DFT results

Compound	Theory	Remark	Result
film of LuMg(100) [Pm$\bar{3}$m] on TaP(001) [I4$_{1}$md]	r²SCAN+rVV10	the work of separation and contact potential missed their lab checks	work of separation 2.80 J/m²; shortest distance across 2.60 Å
film of Y$_{3}$Al$_{5}$O$_{12}$(110) [Ia$\bar{3}$d] on KZnF$_{3}$(110) [Pm$\bar{3}$m]	r²SCAN+rVV10	-	work of separation 1.54 J/m²; interface dipole -0.56 eV
Sn(100) on HfC(110) (rock salt structure)	r²SCAN+rVV10	-	work of separation 2.44 J/m²; work of adhesion (at most twice the metal's surface energy) 1.19 J/m²; contact angle 0 degrees
film of ZrSiS(001) [P4/nmm] on SiO$_{2}$(01$\bar{1}$1) [P3$_{2}$21]	r²SCAN+rVV10	this method failed a lab check: work of separation	work of separation 0.37 J/m²
C2/m Ni3Sn4(100) on P63/mmc Ti2AlN(0001)	r²SCAN+rVV10	the work of separation and contact potential missed their lab checks	work of separation 3.48 J/m²; contact potential -0.38 eV
Pt3Sn(111) on AlPO4(10−12) (berlinite structure)	r²SCAN+rVV10	this method failed a lab check: a work of adhesion's change between two substrates	work of separation 0.65 J/m²; work of adhesion (at most twice the metal's surface energy) 0.65 J/m²; contact angle 128 degrees
film of NbP(001) [I4$_{1}$md] on Cs$_{2}$TeBr$_{6}$(100) [Fm$\bar{3}$m]	r²SCAN+rVV10	this method failed a lab check: work of separation	work of separation 0.22 J/m²
Y(0001)/lithium niobate-structured LiTaO$_{3}$(11$\bar{2}$0) stack	r²SCAN+rVV10	this method failed its lab check	work of separation 2.11 J/m²; work of adhesion (at most twice the metal's surface energy) 2.11 J/m²; contact angle 42 degrees
film of Cu$_{2}$ZnGeTe$_{4}$(100) [I$\bar{4}$] on AgAlSe$_{2}$(101) [I$\bar{4}$2d]	r²SCAN+rVV10	-	work of separation 0.39 J/m²
film of FeS$_{2}$(100) [Pa$\bar{3}$] on AlGaAs$_{2}$(001) [P$\bar{4}$m2] [zincblende (100)]	r²SCAN+rVV10	-	work of separation 1.49 J/m²
film of AlAs(110) [F$\bar{4}$3m] on GeO$_{2}$(10$\bar{1}$0) [P3$_{1}$21]	r²SCAN+rVV10	-	work of separation 1.64 J/m²
Sn(100) on LaScO3(010) (orthorhombic perovskite structure)	r²SCAN+rVV10	this method failed a lab check: a work of adhesion's change between two substrates	work of separation 0.51 J/m²; work of adhesion (at most twice the metal's surface energy) 0.51 J/m²; contact angle 98 degrees